Computed values

NbFeNi2 [#123] by PBEsol+DMFT -> calculated band gap 0.0 eV
TaMn2B [Cmcm] by HSE -> calculated band gap 0.0 eV
Zr3Ru2Ir [#123] by HSE12s -> calculated band gap 0.0 eV
LuCuSi [#194] by PBEsol+SOC -> calculated band gap 0.0 eV